Calculated properties

* InGaAsSb [Pmm2], (010) slab, 11.0 Å film: HSEsol calculated band gap 0.73 eV
* tetradymite (Bi2Te2S), atomically thin sheet, 1 layer: optB88-vdW ionization potential 5.69 eV
* Mg2HgS2Se [P3m1], substitutional Br impurity at the Se site (BrSe), 1 in 4: RPBE (remark: doubtful: it includes the strain energy of another functional's geometry) substitution energy 0.46 eV
* GeSb2Se4 [R3m]: HSEsol (remark: doubtful) calculated smallest direct gap 0.380 eV
* WTa2 [Fmmm]: PBEsol density of states within about 0.2 eV of the Fermi level 0.918 states/eV per atom
* Al3VO6 [R-3]: PBEsol largest spin moment on one atom 1.784 μB
* beta-NaFeO2-type magnesium silicon nitride, (010) slab, 13.0 Å film: optB88-vdW (remark: doubtful: it includes the strain energy of another functional's geometry) surface energy 2.25 J/m²
* Pb2HfTiO6 [Pmm2], substitutional Fe impurity at the Ti site (FeTi), 1 in 4: PBEsol net spin moment of the cell 4 μB, largest spin moment on one atom 2.689 μB
* TaSiC2 [P3m1], (11-20) slab, 6.4 Å film: PBEsol mean distance to the nearest neighbour 1.897 Å, distance between the film's outermost nuclei 5.205 Å, shortest distance between two atoms 1.791 Å
* Ga3AsSb2 [Imm2], (100) surface, 8.6 Å film: PBE electron affinity 3.97 eV
* α-magnesium hydride, (001) slab, 13.5 Å film: HSE06 electron affinity 1.66 eV
* Sn2Pt2S7Se [P3m1], neutral Sn monovacancy (VSn) (next to 6 S), 36-atom cell, from the pure elements: PET-OMat-S+D3(BJ) (machine-learned potential) formation energy 5.02 eV